Computed values

PBEsol predicts that C1 Ge3 Sn6 (R3m, rhombohedral) has a formation energy of 0.3 eV per atom.